Computed values

bare amorphous InGaZnO4, surface In atom (bonded to 4 O, and to F of the adsorbate; 1.0 Å below the adsorbate-free surface's top heavy atom) beside intact adsorbed XeF2, coverage 0.86 per nm²
functional: r²SCAN on r²SCAN+rVV10 geometries
remark: one small patch, and a learned potential made the glass; at best metastable, as a reacted form is lower
ground-state QTAIM charge of In: 1.86 e
q<sub>Bader</sub>(In) with the core hole (hole charge included): 2.31 e

c-indium oxide, tellurium dopant on an oxygen site (Te<sub>O</sub>), q = +2
functional: r²SCAN
Bader charge on a single In atom at 3.3 Å from the defect centre, the higher of 2 distinct values there: 1.93 e
O Bader charge averaged over 3 atoms located 3.3 Å from the center of the defect: -1.26 e
net atomic charge from Bader analysis for one O atom 3.4 Å from the center of the defect: -1.27 e
net atomic charge from Bader analysis for one In atom 3.5 Å from the center of the defect: 1.93 e
net atomic charge from Bader analysis for one O atom 3.6 Å from the center of the defect: -1.27 e
net atomic charge from Bader analysis for one O atom 3.9 Å from the center of the defect: -1.25 e